Task: estimate the DFT (PBEsol) result for Pt(i)^{×} in tetragonal SrScPt2Zn [I-4m2] (cell size N_atoms = 25).
Answer: density of states within about 0.4 eV of the Fermi energy 0.516 states/eV per atom